Crystal & System & Theory & Remark & Nuclear quadrupole coupling constant C_Q of ⁷¹Ga [MHz] & η (EFG) \\
\hline
InGaZnO4 (amorphous) & Ga atom (neighbours O at 1.79, 1.89 and 1.96 Å; H at 1.61 Å; nearest metal Zn at 2.68 Å; 1.61 Å from the defect) at interstitial H (charge -1; as H on metal; nearest metals Ga at 1.6 Å, Zn at 1.7 Å, In at 2.9 Å, Zn at 3.0 Å and Zn at 3.5 Å) & HSE06 on r2SCAN geometries & such values missed their lab check; a learned potential made the glass; usually not the lowest form at this charge; includes a lasting rearrangement of the glass; the sign means little, as η is near 1 & 27.0 & 0.89 \\